{"formula": "H transfer from adsorbed N2H4 to adsorbed acac, giving Hacac* + NH2NH*, on Ir(100)", "case": "Hacac: acetylacetone (enol), acac: acetylacetonate", "xc": "harmonic transition-state theory on optB88-vdW//rev-vdW-DF2", "remark": "the same calculation in rev-vdW-DF2 missed its lab check on barriers; the barrier may be too low, as DFT didn't follow the whole path", "lg(kf/s⁻¹) at 200 °C, site-normalised, unit coverages": 6.6, "lg(kf/s⁻¹) at 300 °C, site-normalised, unit coverages": 7.8, "lg(kf/s⁻¹) at 400 °C, site-normalised, unit coverages": 8.6, "base-10 logarithm of the per-site reverse rate constant in s⁻¹ at 300 °C and unit coverages": 6.3}